Computed values

amorphous SiO₂ surface with a coverage of 4.1 OH/nm², etch step (*O)3SiF + HCl(g) + NH3(g) → (*O)2SiClF + *OH + NH3(g) (HCl breaking the Si-O back bond, with NH3 as the proton's relay), Si site with initial bond lengths Si-F 1.58 Å and Si-O 1.60, 1.61, 1.63 Å, breaking the 1.63 Å bond, 1.45 nm² cell | HSE06-D3(BJ)//r²SCAN+rVV10 with a ωB97M-V cluster correction (remark: r2SCAN+rVV10 missed its lab check on barriers; a higher saddle may lie on the way; one patch of a glass that a learned potential made; one site of one small amorphous model; the reference surface relaxed to a lower form; the saddle covers only a later part of the step; the saddle covers only part of the step; the surface is metastable, as it has a lower form) | reverse barrier (from the adsorbed products) 1.51 eV